Computed values

At the PBE0-D3(BJ) level, the gas-phase reaction Zr(NMe2)3(SMe) → Zr(NMe2)3 + SMe shows a reactant Zr-S distance to the leaving group of 2.493 Å, a summed Wiberg-Mayer bond order to the departing ligand of 0.86, a relaxed force constant of the cleaved bond, before cleavage of 157 N/m, a Bader charge of the leaving ligand in the reactant of -0.64 e and a D$_e$ to unrelaxed fragments of 391 kJ mol⁻¹.